{"compound": "Y2Al", "space_group": "I4/mcm", "method": "r²SCAN", "DOS within ~0.2 eV of EF [states/eV per atom]": 1.367, "Drude plasma energy ħω_p averaged over directions [eV]": 3.215, "ωp (basal plane) [eV]": 2.685, "c-axis unscreened plasma energy [eV]": 4.074, "direction-averaged ρλ [10⁻¹⁶ Ω m²]": 15.51, "ρλ figure of merit for basal-plane transport [10⁻¹⁶ Ω m²]": 18.39}
{"compound": "HfTiOS", "space_group": "No. 160", "method": "HSE", "DOS within ~0.2 eV of EF [states/eV per atom]": 0.346, "mean Fermi velocity ⟨vF⟩ [10⁵ m/s]": 4.614}
{"compound": "Ga2PN", "space_group": "No. 123", "system": "biaxially strained by -2.4% in the (001) plane", "method": "LAK", "DOS within ~0.2 eV of EF [states/eV per atom]": 0.321, "mean Fermi velocity ⟨vF⟩ [10⁵ m/s]": 5.541, "elastic strain energy [meV per atom]": 15.14, "mean biaxial stress (tension positive) [GPa]": -7.237}
{"compound": "Sc2P", "space_group": "No. 129", "system": "with the lattice vectors of Sc2As", "method": "optB86b-vdW", "DOS within ~0.2 eV of EF [states/eV per atom]": 0.815}